Crystal & Case & Theory & Remark & Result \\
\hline
B4 ZnO & Mg on the Zn site, neutral charge state, defect density 1×10²⁰ cm⁻³ & HSE06 (partly with r2SCAN force constants) + T-matrix and Boltzmann transport & the same calculation in r2SCAN missed its lab check & defect contribution to the mean phonon scattering rate at 1.5 THz 0.36 ns⁻¹; defect contribution to the mean phonon scattering rate at 2 THz 1.1 ns⁻¹; defect contribution to the mean phonon scattering rate at 3 THz 8.1 ns⁻¹; defect contribution to the mean phonon scattering rate at 4 THz 25 ns⁻¹ \\
In-Ga-Zn oxide (amorphous, 1:3:2 metal atomic ratio) & O atom (neighbours Ga at 1.84 Å (which has 3 O), Zn at 1.94 Å (4 O), In at 2.07 Å (5 O); 2.95 Å from the defect) at an O vacancy holding one H (charge 0; as H on metal; the missing O was bonded to 3 Ga; nearest metals Ga at 1.8 Å, Ga at 1.8 Å, Ga at 2.0 Å, Ga at 3.5 Å and Zn at 3.5 Å) & HSE06 on r2SCAN geometries & a learned potential made the glass; it may ionize in a larger cell; this form is never the stable one in HSE06 & s-channel spin population in the atom's projector augmented-wave sphere 0.006 electrons; p-orbital spin population in the atom's PAW sphere 0.041 electrons \\
Ru(0001), with a quarter layer of O in hcp hollows (2×2) & C atom (bonded to H and 2 C, and to Ru of the surface) of intact adsorbed Pt(MeCp)Me3, coverage 0.99 per nm² & r2SCAN on r2SCAN+rVV10 geometries & partly dissociated, with a bond stretched by over 18% & Bader effective charge of carbon in the ground state -0.20 e; C Bader charge (core-hole state, incl. hole charge) -1.16 e; screening electrons gained by the adsorbate with the core hole (Bader count, which overstates charge transfer) 0.74 \\
La-substituted wurtzite AlN (4.17% cation-site substitution) & zero pressure, single Al46La2N48 SQS realization, uniform (no nucleation or domain walls) switching through the layered hexagonal structure & HSE06 on r2SCAN+rVV10 geometries & - & theoretical band gap (at the transition state) 4.13 eV \\
CH3N(CH3)CH2C(CH3)O* -> CH3N(CH3)CH2C(CH2)O* + H* on δ-Ni2Si(100) with Ni termination, in the b < a < c setting & - & rev-vdW-DF2 & this method missed its lab check & E_a from the adsorbed reactant 0.42 eV; transition-state energy referenced to the vapour-phase reactant -1.60 eV \\
gaseous Ta(O)Me & name: methyloxotantalum & CCSD(T)//ωB97X-D3(BJ) & not checked against measurements & vertical ionization potential 7.38 eV; adiabatic ionisation potential (AIP) 7.31 eV; electron affinity at the fixed neutral geometry 1.22 eV; EA_adiab 1.34 eV \\
regular Ga atom (as a self-trapping site) near the interface of amorphous SiO2 on amorphous InGaZnO4 (model 2) & within a-InGaZnO4, 6.1 Å beyond interface 2, first shell of 4 O & r²SCAN & one site in one model; shallow levels aren't counted & Fermi-level-independent charge state in the band gap of amorphous InGaZnO4 0.00 e \\
Pt/a-Al2O3/Pt metal–insulator–metal (MIM) stack with (111) electrode faces & interface (1) & GGA-PBEsol & one small model of the interface; the same calculation in HSE06 failed its lab check & barrier for electron emission from the metal Fermi level to the oxide conduction band edge 2.15 eV \\